DFT results

compound; space group; method; volume [Å³ per atom]
CuPt-ordered Ga2AsSb; R3m; PBEsol; 26